chlorine-passivated Si(100)-2×1 surface with a single Cl on every dimer atom, surface Si atom (bonded to 3 Si, and to N of the adsorbate; 1.7 Å below the adsorbate-free surface's top heavy atom) beside reacted Zr(NMe2)4 (split into C6H18ClN3Zr (with Cl from the slab, with no bond to the surface) and C2H6N (on Si)), coverage 0.85 per nm² by r2SCAN+rVV10 (remark: other products may be lower) -> smallest bond length d(Si–Si) 2.39 Å, length of the longest silicon–silicon bond 2.45 Å, Si–N bond length to the adsorbate 1.82 Å
clean C54-TiSi₂(001), surface Si atom (bonded to 3 Si and 4 Ti, and to O of the adsorbate; level with the adsorbate-free surface's top heavy atom) beside intact adsorbed HCOOH, coverage 0.64 per nm² by r2SCAN+rVV10 (remark: the thin slab distorts; the surface is metastable, as it has a lower form) -> smallest bond length d(Si–Si) 2.51 Å, length of the longest silicon–silicon bond 2.61 Å, min. Si-Ti bond distance 2.58 Å, longest Si–Ti bond length 2.98 Å, Si–O bond length to the adsorbate 1.84 Å